Computed values

Compound & Space group & System & Method & Remark & Result \\
\hline
WC-type niobium nitride & - & neutral vacancy on the N sublattice (V$_\text{N}$), cell size N$_{atoms}$ = 36 & r2SCAN & - & average outward displacement of the defect's nearest neighbors 0.015 Å; largest displacement of a host atom 0.019 Å \\
Pt$_3$SeS$_5$ & P3m1, no. 156 & neutral vacancy on the S sublattice (V$_\text{S}$) (site 3 of 5), 36-atom supercell, elemental reference states & PET-OMAD-S (machine-learned potential) & doubtful: it includes the strain energy of another functional's geometry & E$_f$ 1.96 eV \\
NiPd2Sb4 & Cm & - & PBEsol & - & average distance from Ni to its 8 nearest neighbors 2.726 Å; average distance from Pd to its 8 nearest neighbors 2.779 Å \\
ordered Sc$_{0.5}$Al$_{0.5}$N & P3m1, no. 156 & - & SevenNet-0 (machine-learned potential) & - & enthalpy of formation -1.49 eV per atom \\
(110) zinc-blende Si$_{0.5}$Ge$_{0.5}$ surface & - & 3.9 Å thick hydrogen-passivated film & WC & - & ionisation energy 4.97 eV \\
Janus SnSSe & - & - & r2SCAN+D3(BJ) & - & average electron effective mass 0.38 m_e \\
tin monoxide (SnO) & - & Sb substitutional on Sn (Sb$_\text{Sn}$) in a sheet, 25% Sb doping & PBE+D3+SOC & - & WF 2.77 eV \\
ordered W$_{0.25}$Mo$_{0.75}$N & P$\bar{6}$m2, no. 187 & neutral vacancy on the Mo sublattice (V$_\text{Mo}$) (site 1 of 2), cell size N$_{atoms}$ = 32 & LAK & - & DOS within ~0.4 eV of E$_F$ 0.341 states/eV per atom \\
Si3GeO8 & C2 & neutral O vacancy (site 3 of 4), 48-atom cell, from the pure elements & SevenNet-0+D3(BJ) (machine-learned potential) & - & E$_f$ 5.36 eV \\
(010) ordered Hf$_{0.5}$Zr$_{0.5}$MoC$_2$ surface & C2/m, no. 12 & film thickness 6.3 Å & PBEsol & - & DOS within ~0.2 eV of E$_F$ 0.530 states/eV per atom \\
Ge$_3$SiC & Cm, no. 8 & - & LDA & - & DOS within ~0.4 eV of E$_F$ 0.079 states/eV per atom; E$_{mix}$ (ref. Ge$_3$Si$_2$ and Ge$_3$C$_2$, both Cm) 9.556 meV per atom \\
lanarkite (Pb$_2$SO$_5$) & - & In substitutional on Pb (In$_\text{Pb}$) (5-fold site), 25% In doping & mBJ & - & cell spin magnetic moment 1 Bohr magnetons; maximum local spin moment 0.576 Bohr magnetons \\
YScNb2O8 & P2 & - & SevenNet-0+D3(BJ) (machine-learned potential) & - & bulk modulus 102 GPa \\
CuO & P42/mmc & neutral Cu vacancy, 32-atom cell, Cu-rich & PET-MAD-S 1.6 (machine-learned potential) & - & E$_f$ 1.53 eV \\
ordered In$_{0.5}$Ga$_{0.5}$S & P$\bar{3}$m1, no. 164 & 2D form, 2-layer slab & r2SCAN+D3(BJ) & - & mean distance to the closest neighbouring atom 2.429 Å; distance between the outermost atomic planes 12.91 Å; average interlayer distance d 7.897 Å \\
monoclinic sodium hydroxide & - & Sr substitutional on Na (Sr$_\text{Na}$), 1/16 substitution & r2SCAN & - & calculated largest gap near E$_F$ 3.127 eV; calculated E$_{LUMO}$ − E$_{HOMO}$ 0.000 eV \\
ScZnAlO$_4$ & R3m, no. 160 & - & MACE-MPA-0 (machine-learned potential) & - & bulk modulus 149 GPa \\
GeTiO$_4$ & P312, no. 149 & - & PBEsol & - & average volume per atom 21.4 Å³ per atom \\
Ta$_3$Nb$_2$VN$_6$ & P31m, no. 157 & - & AM05 & doubtful: it includes the strain energy of another functional's geometry & E$_{mix}$ (ref. TaNbN$_2$ and TaVN$_2$, both P31m) -2.966 meV per atom \\
sodium nitrate (NaNO$_3$) & R32, no. 155 & Si substitutional on N (Si$_\text{N}$), 1/9 substitution & PBE & - & unit cell dimension a 5.176 Å; c-axis lattice parameter 8.992 Å; average bond length at the dopant site (3 nearest neighbors) 1.576 Å; volume change per atom 2.498 % \\
(10$\bar{1}$0) ZnNiTe$_2$ surface & P$\bar{3}$m1, no. 164 & film thickness 14.6 Å & PBE & doubtful: it includes the strain energy of another functional's geometry & E$_{surf}$ 0.17 J m⁻² \\
KAg$_2$SbS$_4$ & I$\bar{4}$2m, no. 121 & Cd substitutional on Ag (Cd$_\text{Ag}$), 1/8 substitution & MACE-MPA-0 (machine-learned potential) & - & substitution energy E$_{sub}$ -0.62 eV \\
tungsten mononitride (WN) & P6$_3$mc, no. 186 & (10$\bar{1}$0) facet, film thickness 10.0 Å & PBE & doubtful: it includes the strain energy of another functional's geometry & E$_{surf}$ 1.02 J m⁻² \\
ZrVSi & P4/nmm, no. 129 & neutral vacancy on the vanadium sublattice (v$_\text{V}$), 24-atom supercell, elemental reference states & PET-MAD-S 1.6 (machine-learned potential) & - & E$_f$ 2.74 eV \\